Simulation summary

(0001) surface of β-Si3N4 with NH2 and NH coverages of 6.0 and 6.0 nm⁻², C atom (in C6H16HfN2; bonded to 3 H and C; one of 2 alike) of the adsorbed product of the step N-H* + N-Hf(NEtMe)3* → (N)2Hf(NEtMe)2* + HNEtMe (earlier: Hf(NEtMe)4 binds at N-H and loses NEtMe as HNEtMe), coverage 0.67 per nm² | HSE06 ΔSCF on r2SCAN+rVV10 geometries (remark: its lab check passed, but had no case like this; the product may have lower forms) | C 1s core-level binding energy (CLBE, from the surface's pre-adsorption vacuum level, aligned to one measured peak) 288.91 eV